First-principles data

Bi3FeLa5Li3O24V4 (P1) by HSE (remark: the magnetic order is undecided) → total magnetic moment per atom 0.00 μ_B/atom
MoTa2Te6 (C2/m) by r²SCAN+D4 → total magnetic moment per atom 0.00 μ_B/atom
CIn2Nb2 (P-3m1) by r²SCAN → total magnetic moment per atom 0.00 μ_B/atom
Lu7Ag4Cu3S14 (P3) by r²SCAN → total magnetic moment per atom 0.00 μ_B/atom
aragonite (CCaO3) by r²SCAN → total magnetic moment per atom 0.00 μ_B/atom
Al2LaO6Y (Pbcm) by r²SCAN → total magnetic moment per atom 0.00 μ_B/atom
LaCu4P3 (P4/nmm) by r²SCAN → total magnetic moment per atom 0.00 μ_B/atom
Co4Fe2Pt9Sc (P4/mmm) by r²SCAN (remark: the magnetic order is undecided) → total magnetic moment per atom 1.09 μ_B/atom